{"compound": "Ta2NiBe16", "space_group": "#160", "method": "r2SCAN", "mass density [g/cm3]": 5.58, "ΔE vs. competing phases [meV atom⁻¹]": -23, "cohesive energy per atom [eV per atom]": 4.54, "DOS at E_F [per eV per atom]": 0.19}
{"compound": "Ca3AlSi3", "space_group": "#12", "method": "r2SCAN", "mass density [g/cm3]": 2.43, "ΔE vs. competing phases [meV atom⁻¹]": 31, "cohesive energy per atom [eV per atom]": 3.92, "DOS at E_F [per eV per atom]": 0.26}
{"compound": "BiMgNi2O6", "space_group": "R3", "method": "r2SCAN+rVV10", "mass density [g/cm3]": 7.05, "ΔE vs. competing phases [meV atom⁻¹]": 54, "cohesive energy per atom [eV per atom]": 4.60, "DOS at E_F [per eV per atom]": 0.18}
{"compound": "Y4AlN3", "space_group": "#194", "method": "r2SCAN", "mass density [g/cm3]": 5.05, "ΔE vs. competing phases [meV atom⁻¹]": 86, "cohesive energy per atom [eV per atom]": 5.82, "DOS at E_F [per eV per atom]": 0.25}